DFT results

ωB97M-V//r2SCAN+rVV10 gives the etch step (*Si)2SiBr2 + HBr(g) → (*Si)SiBr3 + *SiH (HBr breaking the Si-Si back bond; once the site has reacted with 1 HBr) on silicon (100)-(2×1) with a single bromine on each dimer atom (1.18 nm² surface cell) (remark: not checked against measurements; includes the strain of a crowded layer) an E$_{ads}$ before reaction (negative = bound) of -0.24 eV and an energy of reaction, separated reactants to product of -0.51 eV.

HSE06-D3(BJ)//r2SCAN+rVV10 with a CCSD(T) cluster correction predicts that the etch step (*O)SiF3 + H2O(g) → *OH + SiF3(OH)(g) (H2O breaking the last Si-O back bond) on α-cristobalite SiO2(101) with 4.9 single silanols per nm² (1.63 nm² cell) (remark: not checked against measurements) has an adsorption energy E$_{ads}$ before reaction (negative = exothermic) of -0.54 eV, a reaction energy from separated reactants to separated products of 0.43 eV, an E(adsorbed products) − E(separated reactants) of -0.26 eV and a desorption energy of the gas-phase product of 0.69 eV.

RPBE//r2SCAN+rVV10 predicts that the reaction N-H* + SiH2(NEt2)2 → N-SiH2(NEt2)* + HNEt2 (first ligand exchange) on β-Si$_3$N$_4$(0001) terminated with 6.0 NH$_2$ and 6.0 NH groups per nm² (1.50 nm² surface cell) (remark: not checked against measurements) has an E$_{ads}$ before reaction (negative = bound) of 0.38 eV, a reaction energy from separated reactants to separated products of 0.00 eV, an energy change from the separated reactants to the separated products, at the energetically preferred site found of 0.02 eV, a reaction energy to the adsorbed product state, referenced to the separated reactants, before desorption of 0.33 eV and a desorption energy of the gaseous product of -0.34 eV.

ωB97M-V//r2SCAN+rVV10 with a CCSD(T) cluster correction predicts that the reaction Ge2H6(g) + H* → GeH3* + GeH4(g) (exchange with a surface group; the molecule's Ge atom gives one of its own H atoms to the leaving group, and takes the surface's) at a surface Ge atom on H/Ge(110) (1.36 nm² surface cell) (remark: not checked against measurements) has an E$_{ads}$ before reaction (negative = bound) of -0.31 eV, a reaction energy from separated reactants to separated products of -0.27 eV, a reaction energy to the adsorbed product state, referenced to the separated reactants, before desorption of -0.45 eV and a desorption energy of the gaseous product of 0.18 eV.

RPBE//r2SCAN+rVV10 predicts that the reaction SiHCl3(g) → SiCl3* + H* (dissociative adsorption) at the two atoms of one dimer (bare Ge and bare Ge) on otherwise H-terminated Si(001)-(2×1) (2.36 nm² surface cell) (remark: not checked against measurements) has an E$_{ads}$ before reaction (negative = bound) of 0.36 eV and a product energy referenced to the separated reactants of -0.93 eV.